First-principles data

DFT (PBE) gives a neutral Zr interstitial (Zrᵢ) in Zr₄WC₅ (space group R3̄m, #166) (cell size N_atoms = 30) a N(E) within ~0.4 eV of EF of 0.282 states/eV per atom.